Simulation summary

| Compound | Case | Theory | Remark | T_low of the atomic layer deposition window, scanned from 50 to 400 °C [°C] |
|---|---|---|---|---|
| thermal ALD of Cu on Cu(111) from Cu(hfac)(cod), then O2, then NH3 | doses: 10 Pa for 2 s then 100 Pa for 10 s then 100 Pa for 10 s, with 5 s purges, cod: 1,5-cyclooctadiene, hfac: hexafluoroacetylacetonate | a mean-field microkinetic model on r2SCAN+rVV10//rev-vdW-DF2 (worse than guessing on published processes) | this model missed its lab check; the precursor already loosens a ligand as it lands; the model has no sink for the precursor's carbon, so any that stays limits growth; saturation is unsure, as dense layers rebuild the surface | 350 |
| thermal ALD of Ni on Ni(111) from Ni(CH2CHCH2)2, then H2 | doses: 10 Pa for 2 s then 100 Pa for 10 s, with 5 s purges | a mean-field microkinetic model on r2SCAN+rVV10//rev-vdW-DF2 (worse than guessing on published processes) | this model missed its lab check; the model has no sink for the precursor's carbon, so any that stays limits growth | 175 |